Computed values

- nickel (Ni), W_Ni, 1-in-27 replacement: DFT (PBEsol) (remark: doubtful) substitutional energy -0.38 eV
- MgS2C2O6F6 (space group R-3): vdW-DF2 me* 0.96 m_0
- NbRu3 (space group P63/mmc), (0001) face, 6.5 Å thick film: HSEsol calculated Eg 0.00 eV [measured: bulk NbRu3 (phase not stated): band gap 0 eV (a metal, no gap)]
- Ti4RuAlN2 (space group P-6m2), Sn substituting for Ru, 1 in 4: DFT (PBEsol) mean density of states in a window of roughly ±0.4 eV centred on EF 0.534 states/eV per atom
- Sc2Mn2Ga2C (space group C2/m), (100) face, 8.7 Å thick film: r2SCAN meta-GGA mean distance to the closest neighbouring atom 2.194 Å, geometric slab thickness excluding atomic radii 8.122 Å, shortest nearest-neighbor distance 1.904 Å
- K2PbSeTe (space group P21/m), (010) face, 9.0 Å thick film: r2SCAN meta-GGA ionisation energy 3.93 eV
- Ru2PtCuAl2 (space group P4/mmm), (110) face, 8.5 Å thick film: r2SCAN meta-GGA calculated Eg 0.00 eV
- lithium superoxide (LiO2) (space group Pbca), (001) face, 11.0 Å thick film: DFT (PBEsol) mean distance to the closest neighbouring atom 1.552 Å, geometric slab thickness excluding atomic radii 9.834 Å, shortest nearest-neighbor distance 1.333 Å
- triclinic copper tungstate (space group P-1), Ta_Cu, 1-in-4 replacement: PBEsol+DMFT (remark: not the ground state) largest screened d-shell local moment in the paramagnetic phase 0.000 μ_B, max. d-shell μ_inst 0.250 μ_B
- GaAlSb2 (space group I-42d), Ti_Al, 1-in-10 replacement: DFT (PBEsol) substitutional energy 1.22 eV
- GdYCuO4 (space group Cmcm): MACE-MPA-0 (machine-learned potential) formation energy from the elements -2.80 eV atom⁻¹
- Zr4TiC5 (space group I4/mmm): DFT (PBEsol) formation energy from the elements -0.88 eV atom⁻¹
- tin disulfide (SnS2) (space group Fd-3m): r2SCAN meta-GGA V/N 23.6 A^3/atom
- Mg2Cd3Zn3S8 (space group Pm), Be_Mg (site 2 of 2), 1-in-4 replacement: r2SCAN meta-GGA substitutional energy 1.31 eV
- MgLa2P2 (space group P4/mbm), (100) face, 11.5 Å thick film: HSE12s (remark: doubtful: it includes the strain energy of another functional's geometry) surface energy σ 1.57 J m-2
- vanadium(V) oxide (V2O5) (space group P-1), Lu_V (5-fold site), 1-in-8 replacement: rVV10 (remark: doubtful) total spin magnetic moment of the cell 2 μ_B